| Compound | Symmetry | Case | measured | Method | WF [eV] |
|---|---|---|---|---|---|
| orthorhombic Er$_2$Ni$_2$Au (010) | Cmmm, no. 65 | NM calculation | - | r2SCAN | 4.08 |
| trigonal Ti$_3$Cu$_4$Al$_2$ (01$\bar{1}$3) | P$\bar{3}$m1, no. 164 | - | - | r2SCAN | 4.44 |
| C15 LaMg$_2$ (331) | Fd$\bar{3}$m, no. 227 | - | - | r2SCAN | 3.15 |
| monoclinic Hf$_4$VO$_8$ (20$\bar{1}$) | C2/m, no. 12 | - | - | r2SCAN+U+rVV10 | 3.72 |
| tetragonal Zr$_2$Co$_2$In (110) | P4/mbm, no. 127 | - | - | r2SCAN | 4.03 |
| Sc3SiN | P4/mbm | (100) surface | - | r2SCAN | 2.70 |
| orthorhombic Pd$_4$Au (110) | Immm, no. 71 | - | - | r2SCAN | 5.26 |
| hexagonal SrMg$_2$Cu$_9$ (10$\bar{1}$0) | P6$_3$/mmc, no. 194 | - | - | r2SCAN | 3.55 |
| tetragonal ScRh$_4$In$_3$ (114) | I4/mmm, no. 139 | - | - | LDA | 4.73 |
| CaCu5-type ThNi$_5$ (11$\bar{2}$1) | - | - | - | r2SCAN | 4.01 |
| orthorhombic TiV$_2$Mo (100) | Immm, no. 71 | - | - | r2SCAN+rVV10 | 3.69 |
| rhombohedral Ti$_8$Sb (11$\bar{2}$0) | R$\bar{3}$, no. 148 | - | - | r2SCAN | 3.69 |
| LiBi | P4/mmm | (110) surface | - | r2SCAN | 3.86 |
| tetragonal BaAl$_4$ (101) | I4/mmm, no. 139 | - | - | r2SCAN | 2.41 |
| Fe2CoSi | P4/nmm | (112) surface | - | r2SCAN | 4.70 |
| Ca3Pd2Ga9 | Immm | (123) surface | - | r2SCAN+rVV10 | 3.94 |
| orthorhombic SrPdCd$_4$ (001) | Pmma, no. 51 | - | - | r2SCAN | 2.92 |
| hexagonal HfB$_2$ (11$\bar{2}$2) | - | - | HfB2 (P6/mmm): work function = 3.83 eV | r2SCAN | 3.92 |
| Mg3NiRh2 | Cmmm | (010) surface, no spin | - | r2SCAN | 4.24 |
| orthorhombic Ca$_2$MnPt$_2$ (013) | Immm, no. 71 | - | - | r2SCAN | 3.28 |
| hexagonal Lu$_3$Ni$_8$Al (10$\bar{1}$0) | P6$_3$/mmc, no. 194 | NM calculation | - | r2SCAN | 3.63 |
| cubic Zr$_3$AlO (110) | Pm$\bar{3}$m, no. 221 | - | - | r2SCAN+rVV10 | 3.28 |
| rhombohedral Li$_4$LaP$_2$ (10$\bar{1}$1) | R$\bar{3}$m, no. 166 | - | - | r2SCAN | 1.71 |
| monoclinic Mg$_3$AuGa$_3$ (11$\bar{1}$) | C2/m, no. 12 | - | - | r2SCAN | 3.64 |
| Ti2TcIr | Fm-3m | (110) surface | - | r2SCAN+rVV10 | 4.72 |
| monoclinic Nb$_3$WMo$_6$ (011) | P2$_1$/m, no. 11 | - | - | r2SCAN | 3.81 |
| Nd3AlC | Pm-3m | (110) surface | - | r2SCAN | 2.21 |
| A15 Nb$_3$Sb (210) | - | - | - | r2SCAN | 4.11 |
| hexagonal LaVGe$_3$ (10$\bar{1}$0) | P6$_3$/mmc, no. 194 | - | - | r2SCAN+rVV10 | 3.88 |
| tetragonal Nb$_4$CrSi$_3$ (100) | I4/mcm, no. 140 | - | - | r2SCAN | 4.40 |
| orthorhombic Y$_2$Ge$_5$ (110) | Pmmn, no. 59 | - | - | r2SCAN | 3.76 |
| cubic antiperovskite La$_3$AlN (110) | - | - | - | r2SCAN | 2.15 |